Calculated properties

Mg$_{7}$La (P4/mmm, No. 123), (001) biaxial strain, ε = -1%
functional: PBE+SOC
electronic DOS g(E$_{F}$): 0.534 states/eV per atom

Sn2GeSiO8 (Imm2), -3.6% biaxial strain in the (001) plane, other dimensions held
functional: PBE
remark: doubtful
strain-induced change in total energy: 37.76 meV/atom

AlInGa2O6 (R3)
functional: PBEsol
m$_{e}$*: 0.23 m0

cubic CaRuO$_{3}$ (Pm-3m, No. 221)
functional: PBEsol
remark: not the ground state
mean density of states in a window of roughly ±0.2 eV centred on E$_{F}$: 0.517 states/eV per atom
electron spin polarization in an energy window around E$_{F}$: 6.57 %
maximum atom-resolved spin moment: 1.150 μB